Within HSE, potassium silver nickel bromide (K₃Ag₂NiBr₉) in P2₁/m, No. 11 is found to have a sizes of the largest moments within atomic spheres (Ni) of 1.54 μB, a sizes of the largest moments within atomic spheres (Ag) of 0.20 μB and a sizes of the largest moments within atomic spheres (Br) of 0.17 μB.